DFT results

At the PBEsol on HSE06 geometries level, the N–vacancy complex (NB–VB) in hexagonal boron nitride (at the measured lattice, charge -2, spin 1/2, about C1 symmetry, nucleus: B with 3 N at 1.42 to 1.52 Å, 2.55 Å from the atom with the most spin) shows an isotropic ¹¹B hyperfine coupling a of 2.47 MHz, an axial ¹¹B hyperfine coupling b (A∥ = a + 2b) of -1.33 MHz, a quadrupole coupling eQVzz/h of ¹¹B of 3.43 MHz and a net spin on the atom (in its Voronoi cell) of 0.030 electrons.